First-principles data

DFT-r2SCAN run on tetragonal HfZnGa6 intermetallic [P4/mmm] finished: volume-normalized absorption cross section of a small nanosphere in water (400–700 nm) = 7.0 μm²/μm³, volume-normalized absorption cross section of a small nanosphere in water (700–1350 nm) = 2.0 μm²/μm³
DFT-r2SCAN run on tetragonal ordered Mg0.5Zn0.5Au [I-4m2] finished: volume-normalized absorption cross section of a small nanosphere in water (400–700 nm) = 13 μm²/μm³, volume-normalized absorption cross section of a small nanosphere in water (700–1350 nm) = 2.4 μm²/μm³
DFT-r2SCAN run on tetragonal BaCu6Sn2 intermetallic [P4/mmm] finished: volume-normalized absorption cross section of a small nanosphere in water (400–700 nm) = 23 μm²/μm³, volume-normalized absorption cross section of a small nanosphere in water (700–1350 nm) = 5.7 μm²/μm³
DFT-r2SCAN run on C36 ThMg2 [P63/mmc] finished: volume-normalized absorption cross section of a small nanosphere in water (400–700 nm) = 15 μm²/μm³, volume-normalized absorption cross section of a small nanosphere in water (700–1350 nm) = 3.2 μm²/μm³
DFT-r2SCAN run on BaZn2GaGe [I4mm] finished: volume-normalized absorption cross section of a small nanosphere in water (400–700 nm) = 12 μm²/μm³, volume-normalized absorption cross section of a small nanosphere in water (700–1350 nm) = 7.2 μm²/μm³
DFT-r2SCAN run on Zr6AlO [R-3] finished: volume-normalized absorption cross section of a small nanosphere in water (400–700 nm) = 14 μm²/μm³, volume-normalized absorption cross section of a small nanosphere in water (700–1350 nm) = 4.5 μm²/μm³
DFT-r2SCAN run on orthorhombic Sc6Rh2Zn intermetallic [Immm] finished: volume-normalized absorption cross section of a small nanosphere in water (400–700 nm) = 19 μm²/μm³, volume-normalized absorption cross section of a small nanosphere in water (700–1350 nm) = 5.2 μm²/μm³
DFT-r2SCAN run on trigonal Ca2MgIn6 intermetallic [P-3m1] finished: volume-normalized absorption cross section of a small nanosphere in water (400–700 nm) = 12 μm²/μm³, volume-normalized absorption cross section of a small nanosphere in water (700–1350 nm) = 3.7 μm²/μm³
DFT-r2SCAN run on tetragonal La3Ga2 intermetallic [P4/mbm] finished: volume-normalized absorption cross section of a small nanosphere in water (400–700 nm) = 22 μm²/μm³, volume-normalized absorption cross section of a small nanosphere in water (700–1350 nm) = 5.2 μm²/μm³
DFT-r2SCAN run on tetragonal La5Ru2In intermetallic [I4/mcm] finished: volume-normalized absorption cross section of a small nanosphere in water (400–700 nm) = 15 μm²/μm³, volume-normalized absorption cross section of a small nanosphere in water (700–1350 nm) = 4.0 μm²/μm³
r2SCAN+rVV10 run on cubic rubidium cerium protactinium sulfide Rb4CePa3S12 [Im-3m] finished: volume-normalized absorption cross section of a small nanosphere in water (400–700 nm) = 9.5 μm²/μm³, volume-normalized absorption cross section of a small nanosphere in water (700–1350 nm) = 2.5 μm²/μm³
DFT-r2SCAN run on TiMo2B2 [P4/mbm] finished: volume-normalized absorption cross section of a small nanosphere in water (400–700 nm) = 10 μm²/μm³, volume-normalized absorption cross section of a small nanosphere in water (700–1350 nm) = 3.7 μm²/μm³
DFT-r2SCAN run on tetragonal Ca2Ir3ZnAl4 intermetallic [P-4m2] finished: volume-normalized absorption cross section of a small nanosphere in water (400–700 nm) = 20 μm²/μm³, volume-normalized absorption cross section of a small nanosphere in water (700–1350 nm) = 4.3 μm²/μm³
DFT-r2SCAN run on hexagonal Dy5NiPb3 intermetallic [P63/mcm] finished: volume-normalized absorption cross section of a small nanosphere in water (400–700 nm) = 16 μm²/μm³, volume-normalized absorption cross section of a small nanosphere in water (700–1350 nm) = 6.3 μm²/μm³
DFT-r2SCAN run on Sr2Mg3Au4Al [P-4m2] finished: volume-normalized absorption cross section of a small nanosphere in water (400–700 nm) = 23 μm²/μm³, volume-normalized absorption cross section of a small nanosphere in water (700–1350 nm) = 3.9 μm²/μm³
DFT-r2SCAN run on tetragonal scandium nickel silicide Sc5Ni2Si [I4/mcm] finished: volume-normalized absorption cross section of a small nanosphere in water (400–700 nm) = 18 μm²/μm³, volume-normalized absorption cross section of a small nanosphere in water (700–1350 nm) = 5.7 μm²/μm³
DFT-r2SCAN run on hexagonal titanium chromium gallium carbide TiCrGaC [P-6m2] finished: volume-normalized absorption cross section of a small nanosphere in water (400–700 nm) = 13 μm²/μm³, volume-normalized absorption cross section of a small nanosphere in water (700–1350 nm) = 4.5 μm²/μm³
DFT-r2SCAN run on orthorhombic In3AgPd2YLa2 [Amm2] finished: volume-normalized absorption cross section of a small nanosphere in water (400–700 nm) = 17 μm²/μm³, volume-normalized absorption cross section of a small nanosphere in water (700–1350 nm) = 4.9 μm²/μm³
DFT-r2SCAN run on tetragonal YbSn intermetallic [P4/mmm] finished: volume-normalized absorption cross section of a small nanosphere in water (400–700 nm) = 18 μm²/μm³, volume-normalized absorption cross section of a small nanosphere in water (700–1350 nm) = 5.1 μm²/μm³
DFT-r2SCAN run on V6MnAl [Pm-3] finished: volume-normalized absorption cross section of a small nanosphere in water (400–700 nm) = 12 μm²/μm³, volume-normalized absorption cross section of a small nanosphere in water (700–1350 nm) = 2.8 μm²/μm³
DFT-r2SCAN run on tetragonal Sc2ZnIn intermetallic [P4/mmm] finished: volume-normalized absorption cross section of a small nanosphere in water (400–700 nm) = 15 μm²/μm³, volume-normalized absorption cross section of a small nanosphere in water (700–1350 nm) = 3.7 μm²/μm³
DFT-r2SCAN run on YMgRh4Al2 [P4/mmm] finished: volume-normalized absorption cross section of a small nanosphere in water (400–700 nm) = 17 μm²/μm³, volume-normalized absorption cross section of a small nanosphere in water (700–1350 nm) = 5.3 μm²/μm³
DFT-r2SCAN run on tetragonal silver antimonide Ag4Sb [I4/m] finished: volume-normalized absorption cross section of a small nanosphere in water (400–700 nm) = 17 μm²/μm³, volume-normalized absorption cross section of a small nanosphere in water (700–1350 nm) = 4.1 μm²/μm³
DFT-r2SCAN run on monoclinic HfPt8Cu2 intermetallic [C2/m] finished: volume-normalized absorption cross section of a small nanosphere in water (400–700 nm) = 14 μm²/μm³, volume-normalized absorption cross section of a small nanosphere in water (700–1350 nm) = 2.9 μm²/μm³